Relaxed structures from a DFT study of interstitial Si in Mg3CdTe4 (P-43m)

They can include metastable forms and reference structures, such as a clean host or a free molecule. Learned potentials proposed many of the starting structures, and made any amorphous part.

A periodic cell (Cd6Mg18SiTe24), relaxed in HSE06:
49
Lattice="6.4584 -6.4584 6.4584 6.4584 -6.4584 -6.4584 6.4584 12.9167 0" pbc="T T T"
Si 5.682 -5.664 -5.371
Te 11.192 -1.698 -4.812
Te 8.15 1.732 -4.82
Te 8.088 -4.886 -4.479
Te 11.339 4.859 -4.489
Mg 9.666 0.014 -3.24
Mg 6.422 -3.176 -3.083
Mg 9.614 6.486 -3.055
Mg 9.733 -6.626 -3.015
Mg 13.086 3.208 -3.04
Te 14.606 -1.631 -1.673
Te 4.739 1.675 -1.663
Te 11.33 -4.815 -1.622
Te 8.097 -1.555 -1.578
Te 11.288 1.609 -1.646
Te 8.002 4.804 -1.552
Te 11.309 8.062 -1.515
Te 8.308 -8.307 -1.366
Cd 12.899 -0.071 -0.066
Cd 6.436 0.124 -0.056
Cd 6.56 -6.561 -0.038
Cd 13.053 -6.385 -0.042
Mg 9.717 -3.203 -0.03
Mg 9.678 3.193 -0.025
Cd 6.284 6.426 -0.026
Mg 16.239 -3.075 0.078
Mg 3.099 3.121 0.079
Mg 9.687 9.671 0.057
Mg 10.138 -10.11 0.233
Te 4.793 -1.503 1.542
Te 7.932 8.105 1.529
Te 11.476 -8.062 1.583
Te 8.136 -4.824 1.56
Te 11.271 -1.616 1.636
Te 14.554 1.472 1.598
Te 8.089 1.642 1.642
Te 11.286 4.782 1.568
Mg 6.518 -3.094 3.004
Mg 9.568 6.427 2.998
Mg 9.808 -6.448 3.054
Mg 12.885 3.093 3.068
Mg 12.888 -3.205 3.231
Mg 9.677 0.01 3.24
Mg 6.468 3.238 3.223
Te 4.666 -4.648 4.262
Te 14.798 4.568 4.445
Te 8.111 -1.679 4.811
Te 11.224 1.704 4.824
Cd 6.566 -6.556 5.409

A periodic cell (Cd6Mg18SiTe24, charge -1, net moment 1 μB), relaxed in HSE06 with forces of up to 0.14 eV/Å left:
49
Lattice="6.4584 -6.4584 6.4584 6.4584 -6.4584 -6.4584 6.4584 12.9167 0" pbc="T T T"
Cd 12.884 6.334 -6.432
Te 8.09 1.532 -4.858
Te 8.077 -4.966 -4.835
Te 11.298 4.673 -4.806
Mg 9.651 -6.625 -3.252
Mg 6.512 -3.264 -3.308
Mg 9.785 -0.026 -3.273
Mg 9.693 6.397 -3.332
Mg 12.769 -3.234 -3.182
Mg 12.837 3.035 -3.084
Te 8.11 4.708 -1.791
Te 11.344 8.021 -1.772
Te 8.103 -1.627 -1.705
Te 4.81 1.606 -1.71
Te 11.189 -4.92 -1.621
Te 14.503 -1.735 -1.567
Te 17.716 1.548 -1.565
Te 14.46 4.788 -1.559
Te 11.081 1.617 -1.422
Mg 3.534 -2.964 -0.356
Cd 6.635 0.167 -0.093
Mg 3.116 3.093 -0.064
Cd 6.557 6.278 -0.093
Cd 12.9 -6.521 -0.039
Mg 16.169 -3.349 -0.019
Mg 9.628 -3.244 -0.044
Cd 12.872 -0.039 -0.021
Mg 16.11 3.186 -0.004
Mg 9.587 3.324 0.115
Cd 12.875 6.46 0.052
Te 5.003 -1.448 1.51
Te 11.265 -8.136 1.619
Te 8.026 -4.773 1.631
Te 11.219 -1.679 1.607
Te 14.502 1.6 1.625
Te 4.669 4.634 1.565
Te 8.067 1.709 1.742
Te 11.186 4.919 1.708
Te 8.944 9.022 1.941
Si 7.066 7.285 2.136
Mg 9.655 -6.443 3.13
Mg 12.882 -3.302 3.113
Mg 6.291 -3.258 3.197
Mg 9.645 -0.046 3.224
Mg 12.82 3.194 3.183
Mg 9.483 6.528 3.26
Te 14.504 4.847 4.682
Te 8.02 -1.717 4.772
Te 11.289 1.534 4.784

A periodic cell (Cd6Mg18SiTe24, charge -2), relaxed in HSE06:
49
Lattice="6.4584 -6.4584 6.4584 6.4584 -6.4584 -6.4584 6.4584 12.9167 0" pbc="T T T"
Cd 12.885 6.351 -6.429
Te 8.102 -4.966 -4.83
Te 8.088 1.459 -4.796
Te 11.294 4.697 -4.801
Mg 9.609 -6.775 -3.313
Mg 6.511 -3.266 -3.313
Mg 9.891 -0.042 -3.269
Mg 9.691 6.398 -3.317
Mg 12.777 -3.241 -3.164
Mg 12.842 2.98 -3.196
Te 4.858 -4.855 -1.762
Te 8.071 4.778 -1.76
Te 11.154 -4.983 -1.67
Te 8.153 -1.645 -1.736
Te 4.808 1.627 -1.733
Te 17.656 1.479 -1.549
Te 14.392 4.782 -1.534
Te 14.477 -1.877 -1.418
Te 11.083 1.642 -1.403
Mg 3.516 -2.908 -0.319
Cd 6.721 0.227 -0.18
Cd 12.898 -6.523 -0.063
Mg 9.637 -3.291 -0.059
Cd 6.626 6.585 -0.076
Cd 12.86 -0.047 -0.026
Mg 3.154 3.13 -0.034
Mg 16.078 3.178 -0.021
Mg 16.188 -3.425 0.076
Mg 9.577 3.374 0.109
Cd 12.849 6.487 0.053
Te 5.102 -1.357 1.438
Te 4.776 4.677 1.533
Te 11.254 -8.142 1.608
Te 8.003 -4.759 1.642
Te 11.201 -1.705 1.607
Te 14.493 1.591 1.632
Te 8.088 1.728 1.737
Te 11.189 4.932 1.71
Te 9.081 9.159 2.01
Si 7.229 7.273 2.226
Mg 9.644 -6.441 3.121
Mg 6.128 -3.31 3.144
Mg 12.916 -3.274 3.121
Mg 9.583 -0.105 3.213
Mg 12.805 3.206 3.151
Mg 9.359 6.393 3.285
Te 11.224 1.548 4.715
Te 14.486 4.852 4.668
Te 7.961 -1.789 4.756

A periodic cell (Cd6Mg18SiTe24, charge +4), relaxed in DD-RSH-CAM:
49
Lattice="6.4584 -6.4584 6.4584 6.4584 -6.4584 -6.4584 6.4584 12.9167 0" pbc="T T T"
Cd 12.797 6.576 -6.32
Te 11.444 4.727 -4.804
Te 8.048 -4.668 -4.669
Te 8.144 1.669 -4.744
Mg 9.79 -0.006 -3.322
Mg 9.748 6.278 -3.35
Si 6.599 -3.202 -3.196
Mg 13.061 3.107 -3.217
Mg 6.487 3.294 -3.223
Mg 9.771 -6.428 -3.11
Te 5.078 -4.681 -1.753
Te 8.015 -1.719 -1.733
Te 11.336 1.593 -1.668
Te 8.176 4.846 -1.657
Te 8.208 -8.141 -1.633
Te 11.363 -4.771 -1.643
Te 14.688 -1.688 -1.627
Te 4.855 1.738 -1.565
Cd 13.228 -6.221 -0.191
Cd 12.837 -0.214 -0.187
Mg 16.247 3.095 -0.141
Mg 9.72 3.176 -0.08
Mg 9.764 -3.272 -0.003
Mg 16.226 -3.273 0.036
Cd 6.442 0.076 0.015
Mg 3.317 3.393 0.047
Cd 6.527 6.447 -0.028
Cd 6.713 -6.695 0.196
Mg 3.262 -3.104 0.159
Te 8.158 -4.812 1.623
Te 11.287 -1.647 1.616
Te 8.184 1.59 1.576
Te 14.601 1.63 1.628
Te 11.264 4.8 1.57
Te 8.217 8.052 1.583
Te 4.863 -1.538 1.676
Te 4.96 4.824 1.673
Te 11.528 -8.215 1.79
Mg 6.519 -3.178 3.196
Mg 9.736 -0.002 3.208
Mg 6.613 3.205 3.19
Mg 12.754 3.2 3.221
Mg 16.1 3.223 3.242
Mg 9.732 6.419 3.213
Mg 9.727 -6.269 3.354
Te 4.946 -4.864 4.733
Te 8.105 -8.071 4.815
Te 8.151 -1.651 4.808
Te 11.298 1.582 4.85

A periodic cell (Cd6Mg18SiTe24, charge +3, net moment 1 μB), relaxed in DD-RSH-CAM:
49
Lattice="6.4584 -6.4584 6.4584 6.4584 -6.4584 -6.4584 6.4584 12.9167 0" pbc="T T T"
Cd 6.393 -6.342 -6.327
Te 8.153 1.653 -4.762
Te 11.402 4.76 -4.82
Te 8.147 -4.735 -4.743
Mg 9.792 0.001 -3.284
Mg 9.756 6.304 -3.272
Mg 9.79 -6.443 -3.167
Mg 3.246 -3.229 -3.231
Si 6.627 -3.203 -3.215
Mg 13.014 3.15 -3.227
Mg 6.497 3.258 -3.222
Te 8.173 -8.109 -1.672
Te 4.963 -4.773 -1.679
Te 8.115 -1.679 -1.691
Te 11.357 -4.792 -1.636
Te 14.669 -1.674 -1.629
Te 1.675 -1.626 -1.645
Te 11.339 1.619 -1.641
Te 4.87 1.686 -1.596
Te 8.157 4.815 -1.639
Mg 9.771 -9.74 -0.14
Cd 13.166 -6.287 -0.142
Cd 12.859 -0.172 -0.149
Mg 16.214 -3.268 0.025
Mg 9.777 -3.248 0.002
Cd 6.484 0.04 0.001
Mg 9.719 3.189 -0.034
Mg 3.333 3.333 0.022
Cd 6.526 6.441 -0.014
Cd 6.671 -6.625 0.136
Mg 3.281 -3.188 0.137
Te 8.14 -4.787 1.614
Te 11.313 -1.639 1.64
Te 8.165 1.603 1.608
Te 14.618 1.635 1.631
Te 11.29 4.817 1.59
Te 8.178 8.057 1.621
Te 11.402 -8.12 1.679
Te 4.881 -1.583 1.65
Te 4.934 4.823 1.665
Mg 6.515 -3.188 3.215
Mg 9.732 0 3.221
Mg 6.576 3.216 3.208
Mg 12.796 3.207 3.225
Mg 9.737 6.433 3.222
Mg 9.736 -6.298 3.269
Te 4.926 -4.851 4.765
Te 8.159 -1.655 4.818
Te 11.312 1.594 4.847

A periodic cell (Cd6Mg18SiTe24, charge +2), relaxed in DD-RSH-CAM:
49
Lattice="6.4584 -6.4584 6.4584 6.4584 -6.4584 -6.4584 6.4584 12.9167 0" pbc="T T T"
Te 11.26 4.789 -4.901
Te 8.08 1.624 -4.839
Te 8.057 -4.84 -4.733
Mg 6.28 -2.985 -3.499
Mg 9.902 -6.588 -3.421
Mg 9.706 6.44 -3.351
Mg 9.729 -0.006 -3.306
Mg 12.895 3.223 -3.337
Te 8.049 -7.929 -1.755
Si 7.906 -4.911 -1.832
Te 8.076 -1.743 -1.755
Te 5.014 -4.849 -1.748
Te 11.22 -4.808 -1.746
Te 14.528 -1.669 -1.667
Te 11.307 1.633 -1.699
Te 4.799 1.655 -1.676
Te 8.143 4.862 -1.69
Cd 12.965 -6.396 -0.109
Mg 3.255 -3.25 -0.096
Mg 16.118 -3.271 -0.056
Cd 6.482 0.016 -0.11
Mg 9.656 3.175 -0.092
Mg 16.103 3.259 -0.117
Mg 9.795 -3.139 -0.007
Cd 12.943 0.014 -0.045
Mg 3.265 3.264 -0.003
Cd 6.493 6.47 -0.047
Cd 12.764 6.258 0.207
Te 11.142 -7.933 1.429
Te 8.075 -4.812 1.459
Te 4.933 -1.737 1.474
Te 11.326 -1.598 1.631
Te 8.097 1.587 1.572
Te 14.583 1.684 1.578
Te 4.858 4.833 1.585
Te 8.148 8.117 1.581
Te 11.149 4.687 1.72
Mg 6.486 3.235 3.13
Mg 9.654 -6.389 3.174
Mg 6.49 -3.253 3.185
Mg 12.942 -3.206 3.217
Mg 9.692 -0.007 3.208
Mg 12.936 3.183 3.246
Mg 9.641 6.467 3.249
Te 8.128 -8.073 4.769
Te 4.835 -4.803 4.781
Te 8.1 -1.672 4.79
Te 11.279 1.612 4.801
Cd 12.872 6.404 6.406

A periodic cell (Cd6Mg18SiTe24, charge +1, net moment 1 μB), relaxed in DD-RSH-CAM:
49
Lattice="6.4584 -6.4584 6.4584 6.4584 -6.4584 -6.4584 6.4584 12.9167 0" pbc="T T T"
Si 5.462 -5.46 -5.07
Te 11.216 -1.712 -4.83
Te 8.152 1.705 -4.835
Te 8.063 -4.952 -4.706
Te 11.415 4.864 -4.707
Mg 9.694 0.006 -3.264
Mg 9.748 -6.577 -3.104
Mg 6.487 -3.193 -3.111
Mg 13.054 3.181 -3.114
Mg 9.65 6.422 -3.098
Te 14.567 -1.632 -1.679
Te 4.795 1.645 -1.663
Te 11.287 1.629 -1.667
Te 4.858 -4.859 -1.574
Te 11.299 -4.817 -1.639
Te 8.143 -1.596 -1.609
Te 8.06 4.77 -1.583
Te 8.2 -8.19 -1.508
Cd 6.515 -6.511 0.022
Cd 12.998 -6.4 -0.029
Mg 9.728 -3.214 -0.003
Mg 16.174 -3.15 -0.022
Cd 12.899 -0.035 -0.048
Cd 6.473 0.06 -0.042
Mg 3.165 3.183 -0.025
Mg 9.697 3.181 -0.002
Cd 6.354 6.398 -0.025
Mg 9.848 -9.825 0.089
Mg 9.714 9.639 0.057
Te 11.426 -8.119 1.602
Te 8.15 -4.835 1.604
Te 4.815 -1.574 1.571
Te 11.292 -1.625 1.64
Te 14.611 1.509 1.609
Te 8.103 1.627 1.642
Te 11.312 4.759 1.609
Te 8.009 8.074 1.561
Mg 9.803 -6.467 3.112
Mg 6.533 -3.132 3.065
Mg 12.931 3.101 3.128
Mg 9.605 6.387 3.052
Mg 12.913 -3.225 3.217
Mg 9.698 0.003 3.228
Mg 6.464 3.213 3.209
Te 4.708 -4.705 4.451
Te 8.275 -8.272 4.602
Te 8.101 -1.649 4.801
Te 11.266 1.665 4.821
Cd 6.51 -6.502 5.634

A periodic cell (Cd6Mg18SiTe24), relaxed in DD-RSH-CAM with forces of up to 0.12 eV/Å left:
49
Lattice="6.4584 -6.4584 6.4584 6.4584 -6.4584 -6.4584 6.4584 12.9167 0" pbc="T T T"
Si 5.682 -5.664 -5.369
Te 11.188 -1.702 -4.808
Te 8.153 1.737 -4.816
Te 8.083 -4.886 -4.483
Te 11.339 4.864 -4.492
Mg 9.667 0.014 -3.24
Mg 6.422 -3.178 -3.082
Mg 9.615 6.485 -3.054
Mg 9.73 -6.622 -3.019
Mg 13.083 3.212 -3.044
Te 14.61 -1.635 -1.676
Te 11.284 1.614 -1.65
Te 4.735 1.678 -1.666
Te 11.326 -4.811 -1.626
Te 8.101 -1.559 -1.582
Te 8.005 4.799 -1.555
Te 11.304 8.066 -1.517
Te 8.31 -8.308 -1.374
Cd 12.9 -0.07 -0.066
Cd 6.436 0.123 -0.055
Cd 6.559 -6.56 -0.037
Cd 13.053 -6.385 -0.042
Mg 9.717 -3.203 -0.029
Mg 9.678 3.193 -0.025
Cd 6.284 6.426 -0.025
Mg 16.24 -3.075 0.079
Mg 3.098 3.12 0.081
Mg 9.687 9.671 0.057
Mg 10.135 -10.107 0.234
Te 4.789 -1.507 1.546
Te 7.936 8.109 1.533
Te 11.475 -8.066 1.588
Te 8.14 -4.82 1.565
Te 11.268 -1.619 1.639
Te 14.558 1.474 1.603
Te 8.092 1.646 1.646
Te 11.283 4.778 1.573
Mg 6.515 -3.097 3.007
Mg 9.57 6.429 3
Mg 9.809 -6.449 3.054
Mg 12.888 3.093 3.069
Mg 12.887 -3.205 3.231
Mg 9.677 0.01 3.24
Mg 6.468 3.238 3.222
Te 4.665 -4.649 4.268
Te 14.805 4.561 4.442
Te 8.115 -1.684 4.807
Te 11.221 1.708 4.82
Cd 6.57 -6.558 5.399

A periodic cell (Cd6Mg18SiTe24, charge -1, net moment 1 μB), relaxed in DD-RSH-CAM with forces of up to 0.12 eV/Å left:
49
Lattice="6.4584 -6.4584 6.4584 6.4584 -6.4584 -6.4584 6.4584 12.9167 0" pbc="T T T"
Cd 12.885 6.332 -6.432
Te 11.124 -1.826 -4.888
Te 8.093 1.537 -4.855
Te 8.081 -4.96 -4.833
Te 11.294 4.669 -4.801
Mg 9.651 -6.622 -3.252
Mg 6.512 -3.264 -3.309
Mg 9.782 -0.025 -3.272
Mg 9.693 6.397 -3.332
Mg 12.77 -3.236 -3.183
Mg 12.838 3.038 -3.081
Te 8.116 4.702 -1.796
Te 11.339 8.026 -1.777
Te 8.106 -1.632 -1.709
Te 4.807 1.611 -1.713
Te 11.186 -4.915 -1.624
Te 14.506 -1.739 -1.572
Te 17.715 1.555 -1.566
Te 14.466 4.787 -1.559
Te 11.075 1.62 -1.426
Mg 3.532 -2.967 -0.352
Cd 6.635 0.167 -0.094
Mg 3.119 3.095 -0.064
Cd 6.551 6.274 -0.1
Cd 12.9 -6.521 -0.039
Mg 16.168 -3.347 -0.018
Mg 9.627 -3.244 -0.043
Cd 12.871 -0.038 -0.021
Mg 16.11 3.187 -0.002
Mg 9.587 3.322 0.115
Cd 12.872 6.461 0.052
Te 5 -1.451 1.514
Te 11.262 -8.139 1.623
Te 8.03 -4.771 1.634
Te 11.216 -1.683 1.609
Te 14.506 1.604 1.629
Te 8.07 1.712 1.746
Te 11.182 4.913 1.711
Te 8.939 9.015 1.935
Si 7.065 7.287 2.142
Mg 9.656 -6.442 3.129
Mg 12.882 -3.302 3.113
Mg 6.295 -3.257 3.198
Mg 9.645 -0.047 3.224
Mg 12.822 3.195 3.183
Mg 9.486 6.528 3.26
Te 14.511 4.844 4.678
Te 8.026 -1.72 4.77
Te 11.283 1.539 4.779

A periodic cell (Cd6Mg18SiTe24, charge -2), relaxed in DD-RSH-CAM with forces of up to 0.22 eV/Å left:
49
Lattice="6.4584 -6.4584 6.4584 6.4584 -6.4584 -6.4584 6.4584 12.9167 0" pbc="T T T"
Cd 12.884 6.354 -6.431
Te 8.105 -4.962 -4.827
Te 8.091 1.462 -4.791
Te 11.292 4.693 -4.798
Mg 9.612 -6.768 -3.313
Mg 6.514 -3.262 -3.314
Mg 9.895 -0.039 -3.27
Mg 9.693 6.399 -3.318
Mg 12.779 -3.242 -3.165
Mg 12.841 2.983 -3.194
Te 4.856 -4.847 -1.769
Te 8.077 4.771 -1.767
Te 11.153 -4.977 -1.671
Te 8.16 -1.648 -1.74
Te 4.807 1.629 -1.735
Te 17.647 1.494 -1.559
Te 14.407 4.773 -1.546
Te 14.481 -1.884 -1.419
Te 11.078 1.647 -1.405
Mg 3.505 -2.916 -0.31
Cd 6.718 0.22 -0.178
Cd 12.899 -6.522 -0.062
Mg 9.636 -3.292 -0.059
Cd 6.62 6.577 -0.088
Cd 12.862 -0.046 -0.026
Mg 3.153 3.128 -0.035
Mg 16.079 3.179 -0.018
Mg 16.189 -3.427 0.078
Mg 9.576 3.373 0.113
Cd 12.85 6.486 0.051
Te 5.09 -1.369 1.445
Te 4.77 4.669 1.538
Te 11.251 -8.145 1.612
Te 8.007 -4.755 1.645
Te 11.199 -1.708 1.606
Te 14.497 1.596 1.637
Te 8.088 1.728 1.739
Te 11.184 4.93 1.715
Te 9.083 9.165 2.037
Si 7.229 7.274 2.224
Mg 9.646 -6.439 3.118
Mg 6.132 -3.309 3.144
Mg 12.914 -3.275 3.119
Mg 9.582 -0.107 3.211
Mg 12.805 3.208 3.15
Mg 9.36 6.394 3.288
Te 11.218 1.553 4.708
Te 14.492 4.852 4.66
Te 7.965 -1.791 4.754

A periodic cell (Cd6Mg18SiTe24, charge -1, atomic moments summing to 0.4 μB), relaxed in r2SCAN+rVV10 with forces of up to 0.12 eV/Å left:
49
Lattice="6.4584 -6.4584 6.4584 6.4584 -6.4584 -6.4584 6.4584 12.9167 0" pbc="T T T"
Cd 12.89 6.323 -6.425
Te 8.095 1.531 -4.852
Te 8.079 -4.963 -4.832
Te 11.297 4.665 -4.8
Mg 6.507 -3.267 -3.306
Mg 9.787 -0.031 -3.273
Mg 9.691 6.395 -3.331
Mg 9.651 -6.62 -3.244
Mg 12.769 -3.229 -3.187
Mg 12.847 3.026 -3.085
Te 8.107 4.712 -1.795
Te 11.336 8.017 -1.768
Te 8.103 -1.632 -1.709
Te 4.804 1.608 -1.712
Te 11.192 -4.916 -1.622
Te 14.506 -1.741 -1.565
Te 17.727 1.535 -1.549
Te 14.449 4.801 -1.538
Te 11.073 1.623 -1.422
Mg 3.551 -2.949 -0.367
Cd 6.648 0.18 -0.103
Mg 3.119 3.094 -0.064
Cd 6.561 6.306 -0.095
Cd 12.901 -6.518 -0.037
Mg 16.167 -3.35 -0.014
Mg 9.629 -3.244 -0.043
Cd 12.867 -0.039 -0.023
Mg 16.111 3.186 -0.001
Mg 9.579 3.33 0.113
Cd 12.866 6.463 0.058
Te 5.021 -1.426 1.508
Te 11.265 -8.137 1.621
Te 8.028 -4.774 1.631
Te 11.219 -1.681 1.612
Te 14.503 1.598 1.624
Te 4.676 4.642 1.552
Te 8.07 1.716 1.749
Te 11.18 4.917 1.709
Te 8.923 8.985 1.875
Si 7.048 7.258 2.152
Mg 9.653 -6.445 3.131
Mg 12.885 -3.303 3.117
Mg 6.295 -3.258 3.2
Mg 9.642 -0.047 3.223
Mg 12.822 3.195 3.177
Mg 9.48 6.526 3.262
Te 14.504 4.839 4.684
Te 8.023 -1.716 4.774
Te 11.284 1.54 4.779

A periodic cell (Cd6Mg18SiTe24, charge +1, net moment 1 μB), relaxed in DD-RSH-CAM:
49
Lattice="6.4584 -6.4584 6.4584 6.4584 -6.4584 -6.4584 6.4584 12.9167 0" pbc="T T T"
Te 8.078 -4.843 -4.902
Te 11.251 4.795 -4.906
Te 11.256 -1.665 -4.769
Te 8.092 1.637 -4.768
Mg 9.728 -6.47 -3.355
Mg 6.447 -3.194 -3.359
Mg 12.81 3.163 -3.333
Mg 9.627 6.363 -3.332
Mg 12.879 -3.27 -3.199
Mg 9.653 -0.028 -3.189
Te 14.452 4.848 -1.752
Te 11.32 7.987 -1.742
Te 11.247 -4.901 -1.642
Te 8.028 -1.682 -1.646
Te 14.486 -1.682 -1.595
Te 11.266 1.625 -1.633
Te 4.889 1.657 -1.565
Te 17.66 1.652 -1.601
Te 8.072 4.828 -1.649
Te 8.124 11.205 -1.606
Si 7.473 -5.459 -1.404
Mg 9.594 -3.336 -0.055
Mg 9.63 3.192 -0.05
Cd 12.946 -6.423 0.039
Mg 16.102 -3.29 -0.025
Cd 6.509 0.009 0.04
Cd 12.858 -0.04 0.026
Mg 3.244 3.243 -0.006
Mg 16.088 3.268 0.021
Cd 6.422 6.405 0.042
Mg 9.728 9.629 0.023
Cd 12.894 6.424 0.813
Te 11.226 -8.051 1.605
Te 4.868 -1.696 1.609
Te 11.209 -1.705 1.599
Te 14.514 1.635 1.621
Te 8.098 8.062 1.632
Te 8.112 1.645 1.681
Te 11.125 4.668 1.832
Te 8.225 -4.699 2.006
Mg 12.888 -3.214 3.212
Mg 9.704 -0.033 3.207
Mg 12.924 3.123 3.33
Mg 9.572 6.456 3.332
Mg 9.795 -6.507 3.402
Mg 6.404 -3.139 3.403
Te 8.116 -1.582 4.88
Te 11.26 1.56 4.857
Cd 12.9 6.433 6.41

A periodic cell (Cd6Mg18SiTe24, charge +1, atomic moments summing to 0.5 μB), relaxed in r2SCAN+rVV10:
49
Lattice="6.4584 -6.4584 6.4584 6.4584 -6.4584 -6.4584 6.4584 12.9167 0" pbc="T T T"
Te 8.07 -4.842 -4.909
Te 11.251 4.802 -4.909
Te 11.257 -1.66 -4.769
Te 8.092 1.643 -4.764
Mg 9.718 -6.471 -3.352
Mg 6.445 -3.196 -3.346
Mg 12.803 3.16 -3.333
Mg 9.617 6.367 -3.338
Mg 12.879 -3.269 -3.199
Mg 9.653 -0.027 -3.186
Te 14.449 4.836 -1.747
Te 11.295 7.993 -1.739
Te 11.246 -4.9 -1.639
Te 8.011 -1.66 -1.636
Te 14.489 -1.679 -1.595
Te 11.269 1.62 -1.626
Te 4.88 1.666 -1.569
Te 17.663 1.652 -1.603
Te 8.07 4.834 -1.641
Te 8.107 11.212 -1.603
Si 7.463 -5.457 -1.391
Mg 9.575 -3.337 -0.06
Cd 12.937 -6.406 0.05
Mg 16.105 -3.293 -0.029
Cd 6.489 0.031 0.041
Cd 12.863 -0.048 0.027
Mg 9.632 3.192 -0.049
Mg 3.235 3.256 -0.006
Mg 16.093 3.271 0.021
Cd 6.422 6.403 0.044
Mg 9.718 9.63 0.022
Cd 12.898 6.44 0.804
Te 11.23 -8.044 1.606
Te 4.863 -1.686 1.599
Te 11.207 -1.707 1.586
Te 14.508 1.635 1.608
Te 8.091 8.058 1.629
Te 8.107 1.643 1.677
Te 11.134 4.677 1.821
Te 8.223 -4.687 2.024
Mg 12.888 -3.204 3.21
Mg 9.701 -0.04 3.202
Mg 12.921 3.121 3.324
Mg 9.578 6.457 3.327
Mg 9.788 -6.513 3.406
Mg 6.395 -3.121 3.405
Te 8.102 -1.563 4.891
Te 11.263 1.55 4.854
Cd 12.892 6.44 6.41

A periodic cell (Cd6Mg18SiTe24, charge -1, atomic moments summing to 0.4 μB), relaxed in r2SCAN+rVV10:
49
Lattice="6.4584 -6.4584 6.4584 6.4584 -6.4584 -6.4584 6.4584 12.9167 0" pbc="T T T"
Te 11.325 -1.645 -4.794
Te 8.176 1.638 -4.763
Te 11.401 4.757 -4.767
Te 8.246 -4.869 -4.62
Mg 6.481 -3.241 -3.258
Mg 9.787 6.438 -3.258
Mg 12.887 -3.318 -3.199
Mg 9.741 -0.029 -3.187
Mg 6.479 3.232 -3.242
Mg 13.08 3.188 -3.189
Mg 9.789 -6.507 -3.092
Te 8.145 4.809 -1.676
Te 4.848 -4.818 -1.619
Te 14.544 -1.775 -1.6
Te 8.116 -1.647 -1.616
Te 11.378 1.594 -1.641
Te 4.815 1.763 -1.574
Te 8.195 11.156 -1.624
Te 8.118 -8.055 -1.502
Te 11.327 -4.843 -1.5
Si 12.121 -10.772 -0.585
Cd 6.307 6.357 -0.201
Cd 0.122 -0.102 -0.054
Cd 6.434 0.013 -0.067
Mg 9.721 3.162 -0.062
Cd 6.471 -6.397 0.042
Cd 13.017 -0.005 0
Mg 9.898 -9.563 0.089
Cd 12.978 -6.484 0.11
Mg 9.662 -3.241 0.063
Mg 16.241 -3.246 0.064
Mg 3.178 3.235 0.123
Mg 9.742 9.617 0.113
Te 7.898 7.979 1.419
Te 4.885 -1.582 1.637
Te 11.317 -1.617 1.623
Te 8.072 1.644 1.585
Te 14.679 1.622 1.594
Te 11.352 4.698 1.56
Te 8.018 -4.749 1.746
Te 11.287 -7.883 1.872
Mg 9.41 6.106 2.895
Mg 9.667 0.011 3.162
Mg 13.018 3.167 3.2
Mg 9.615 -6.325 3.38
Mg 6.376 -3.206 3.418
Te 10.392 8.348 3.983
Te 11.24 1.664 4.721
Te 8.163 -1.568 4.866
